Calculated properties

Task: estimate the PET-OMAD-S (machine-learned potential) result for a neutral Si antisite on the Ge site (SiGe) (site 2 of 2) in C3 Ge2 Si3 (Pm, No. 6) (32-atom cell, from the pure elements).
Answer: E_form -0.29 eV

Task: estimate the MACE-MPA-0 (machine-learned potential) result for Mg-site Li (LiMg) (4-fold site) in Ag4 Mg6 Y1 (P6̄m2, No. 187) (1 in 18).
Answer: substitution energy E_sub 0.07 eV

Q: What does DFT-PBEsol give for a (100) slab of Ba1 N2 Zr1 (P4/nmm, No. 129) (6.2 Å film)?
A: The E_vac − E_VBM is 2.71 eV.

Q: What does DFT-r2SCAN give for S-site Cl (ClS) in K1 Li1 S1 (P6₃/mmc, No. 194) (1 in 8)?
A: The substitution energy E_sub is 1.27 eV.